DFT results

compound, symmetry, system, method, workfunction [eV]
PrRuGe2, Cmcm, (001) surface, r²SCAN, 4.0